When F on O's site in amorphous InGaZnO4 of low density (4.75 g/cm³) (at an O site originally bonded to Ga at 1.83 Å, Ga at 1.85 Å, Zn at 1.90 Å, Fermi level at the conduction band minimum, against ½F2 and ½O2) is calculated with r2SCAN (remark: a learned potential made the glass; not checked against measurements; one site in one model), the formation energy (charge +1) is -0.82 eV.